Simulation summary

orthorhombic KYHgSe3 (Cmcm) by r2SCAN+rVV10 → electron density-of-states effective mass 0.25 m_e, effective density of states in the conduction band at 300 K 3.2e+18 cm⁻³, spacing of the two lowest CBs 0.92 eV, effective mass (holes) 0.73 m_e, hole DOS effective mass 1.0 m_e, effective DOS Nv (T = 300 K) 2.6e+19 cm⁻³